First-principles data

Al4Pu4O11 (Pm) by HSE06 → calculated minimum vertical gap between the valence and conduction bands 1.25 eV
Tc2Cl8F (C2/m) by HSE06 → calculated minimum vertical gap between the valence and conduction bands 0.39 eV
Ca1 F4 Nd2 S2 (I4/mmm) by HSE06 (remark: 4f levels left out) → calculated minimum vertical gap between the valence and conduction bands 2.53 eV
Cu1 K1 Pa1 Te3 (Cmcm) by r2SCAN+rVV10 → calculated minimum vertical gap between the valence and conduction bands 0.75 eV, calculated band gap in the presence of spin-orbit coupling 0.57 eV